Formula & Space group & Theory & Result & measured \\
\hline
Tl2PdAs2Se6 & P-3 & r2SCAN & electronic permittivity 17.30 & - \\
monoclinic ordered W$_{0.5}$Mo$_{0.5}$O$_{3}$ & Pc & r2SCAN & electronic permittivity 5.63 & - \\
monoclinic ordered Sr$_{0.5}$Ca$_{0.5}$O$_{2}$ & P2/c & HSE06 & electronic permittivity 2.88; lowest optical vibration at Γ 99 cm⁻¹; highest vibration at Γ, with the longitudinal shift 951 cm⁻¹ & - \\
defect chalcopyrite CdAl$_{2}$Se$_{4}$ & I$\bar{4}$ & r2SCAN & electronic permittivity 5.53; lowest optical vibration at Γ 67 cm⁻¹; highest vibration at Γ, with the longitudinal shift 397 cm⁻¹ & - \\
monoclinic KBr$_{2}$Cl & P2/m & r2SCAN & electronic permittivity 4.35 & - \\
monoclinic AlB$_{2}$P$_{3}$O$_{12}$ & C2 & r2SCAN & electronic permittivity 2.39; lowest optical vibration at Γ 68 cm⁻¹; highest vibration at Γ, with the longitudinal shift 1262 cm⁻¹ & - \\
cubic TlAgTe & F$\bar{4}$3m & r2SCAN & electronic permittivity 19.02; lowest optical vibration at Γ 61 cm⁻¹; highest vibration at Γ, with the longitudinal shift 94 cm⁻¹; mean frequency of the polar vibrations 61 cm⁻¹ & - \\
MgVO(PO4)F2 & Aea2 & r2SCAN & electronic permittivity 3.24; lowest optical vibration at Γ 78 cm⁻¹; highest vibration at Γ, with the longitudinal shift 1173 cm⁻¹; lowest polar vibration 136 cm⁻¹; static birefringence 0.71 & - \\
hexagonal KZnAs & P6$_{3}$/mmc & r2SCAN & electronic permittivity 8.27 & - \\
La2SiO4I2 & P21/c & r2SCAN & electronic permittivity 3.86 & - \\
hexagonal Nd$_{3}$AgSiS$_{7}$ & P6$_{3}$ & r2SCAN & electronic permittivity 6.83 & - \\
wurtzite BP & - & HSE06 & electronic permittivity 8.29; lowest optical vibration at Γ 223 cm⁻¹; highest vibration at Γ, with the longitudinal shift 844 cm⁻¹ & BP (zinc-blende, F-43m): electronic permittivity 8.2 \\